* Hf2ON2 in Cmc21: derived from evGW0 from r2SCAN and from G0W0@r2SCAN ΔEg (evGW₀ − G₀W₀) 0.14 eV
* TiSi7C8 in P3m1: derived from evGW0 from r2SCAN and from G0W0@r2SCAN ΔEg (evGW₀ − G₀W₀) 0.13 eV